DFT results

HSE06@PBE run on Li2LuCl5 [I4/m], (100) surface, 12.1 Å film finished: computed smallest direct gap = 5.056 eV
DFT-LDA run on wurtzite GaSb [P63mc], (11-20) surface, 12.9 Å film finished: E_vac − E_VBM = 4.8 eV; vs experiment: GaSb (F-43m): ionisation energy 4.71 eV (photothreshold)
LAK run on B2NP(11-20) slab [R3m], 8.7 Å film finished: E_vac − E_VBM = 5.0 eV
r²SCAN run on CdMg7S6Te2 [P3m1], Au substituting for Mg (site 3 of 7), 14.3% Au finished: computed energy separation between the highest filled and lowest empty states = 0.000 eV
DFT-LDA run on ZrTiTe2Se2, sheet (remark: doubtful: it includes the strain energy of another functional's geometry) finished: mixing energy relative to isostructural ZrTiSe4 and ZrTiTe4 sheets = 7.221 meV/atom
GGA-PBEsol run on Y2CoAgSb2 [R3m] finished: a-axis length = 4.552 Å, c-axis lattice parameter = 22.31 Å, density = 7.319 g/cm³, avg. NN distance r_NN = 2.695 Å, min. internuclear distance = 2.575 Å
PW91 run on β-AlF3, Sn at the Al position (site 1 of 2), 1 in 6 (remark: doubtful: it includes the strain energy of another functional's geometry) finished: energy of substitution = 6.3 eV
LAK run on Pb3SnO4 [Pm], 2D sheet, 2 layers (remark: doubtful) finished: E_vac − E_VBM = 5.1 eV
GGA-PBE run on SnGeSTe [Cm] finished: average volume per atom = 27 Å³/atom
PET-OMat-S (machine-learned potential) run on ZnCd2Hg3S3Te3 [Cm] finished: Hill shear modulus = 15.09 GPa, isotropic Young's modulus in the Voigt–Reuss–Hill (VRH) scheme = 40.28 GPa, highest phonon frequency at q = 0 for the cell used in the calculation = 268.9 1/cm, ΔH_mix relative to CdHgSTe (R3m) and ZnHgSTe (R3m) = -0.338 meV/atom, ν (Hill average) = 0.335, aggregate compressional wave velocity V_P = 3.118 km s⁻¹
HSE06@PBE run on 3C-SiC(110) slab, 6.2 Å film, hydrogen-capped finished: E_vac − E_VBM = 5.8 eV
SevenNet-0 (machine-learned potential) run on LaSi2TaO8 [I-4m2] (remark: without LO-TO splitting) finished: highest Γ-point phonon frequency = 1016 1/cm